Simulation summary

When polar orthorhombic ZrO2 (space group Pca2₁) (biaxial strain +1% in the (101) film plane, domain-wall-free switching along the path that swaps polar and spacer layers) is calculated with r2SCAN (remark: not checked against measurements), the spontaneous polarization (half the charge switched along c) is 48.7 μC/cm².
When wurtzite Al0.67Sc0.33N with Y on 16.7% of the cation sites ((0001) film at 0% biaxial strain, one quasi-random Al24Sc16Y8N48 cell, uniform polarization reversal through the layered hexagonal structure) is calculated with r2SCAN, the spontaneous polarization (half the charge switched along c) is 91.4 μC/cm².